CrCoPt2 (P4/mmm, tetragonal), +4.5% equibiaxial strain in (001) | MGGAC | net magnetic moment μ 1.40 μB per atom
FePt2Ni (P4/mmm) | HISS | net magnetic moment μ 1.43 μB per atom
VMn2Ge (P4/mmm, tetragonal), -2.4% equibiaxial strain in (100) | OFR2 | net magnetic moment μ 0.25 μB per atom
CaCoCu4O6 (Pmm2, orthorhombic) | HSE (remark: doubtful) | net magnetic moment μ 0.08 μB per atom
MnFe4Pt3Pd4 (Pmmm, orthorhombic), applied [100]–[010] shear of +3% | HSE12s (remark: not the ground state) | net magnetic moment μ 1.70 μB per atom
LiP2VS6 (P2/c, monoclinic) | r²SCAN+D3(BJ) (remark: not the ground state) | net magnetic moment μ 0.20 μB per atom
GdPd2In3 (P6/mmm, hexagonal) | HSE | net magnetic moment μ 1.20 μB per atom
VMnCoNi (Pmmm) | LDA | net magnetic moment μ 0.27 μB per atom
BaYFe2O5 (P4/mmm, tetragonal) | GGA-PBEsol | net magnetic moment μ 0.77 μB per atom
Ni3Si (Fm-3m, cubic), at the lattice parameters of Fe3Si | r²SCAN+rVV10 | net magnetic moment μ 0.00 μB per atom
Mn2ZrCSi (Cmcm, orthorhombic), FM ordering | r²SCAN (remark: doubtful) | net magnetic moment μ 0.69 μB per atom
perovskite KNiF3, -1.5% equibiaxial strain in (001) | WC | net magnetic moment μ 0.00 μB per atom
CrAlF6 (R-3, rhombohedral) | GGA-PBEsol | net magnetic moment μ 0.38 μB per atom
GdBi2O4Cl (P4/mmm, tetragonal), -3% biaxial (001) strain at constant perpendicular cell length | LDA (VWN) | net magnetic moment μ 0.88 μB per atom
NiGaSi2O6 (R3, rhombohedral) | GGA-PBEsol | net magnetic moment μ 0.11 μB per atom
CoAl5 (P-3m1, trigonal) | WC | net magnetic moment μ 0.08 μB per atom
Mn4N (Pm-3m), -1.5% biaxial strain in the (110) plane | MS1 (remark: doubtful) | net magnetic moment μ 0.34 μB per atom; vs measured: unstrained Mn4N (ε, Pm-3m): saturation moment per atom = 0.23 μB (extrapolated to 0 K)
Fe3Pd5 (Cmmm, orthorhombic), FM ordering | vdW-DF-cx | net magnetic moment μ 1.36 μB per atom
Fe5Al3 (Im-3m, cubic) | PBEsol+SOC | net magnetic moment μ 0.55 μB per atom
Mn3Cu3Se8 (R-3m, rhombohedral), 120° spin structure | HSE | net magnetic moment μ 0.00 μB per atom
NbCo6Ti5 (Cmmm), at 8 GPa | GGA-PBEsol | net magnetic moment μ 0.34 μB per atom
SrVF6 (C2/m, monoclinic), at the lattice parameters of SrMoF6 | HSE | net magnetic moment μ 0.12 μB per atom
RhNi5Cu4 (P4/mmm, tetragonal) | PBEsol+SOC | net magnetic moment μ 0.14 μB per atom
LiNiC2O6 (R-3, rhombohedral) | rMS-RPBEl | net magnetic moment μ 0.10 μB per atom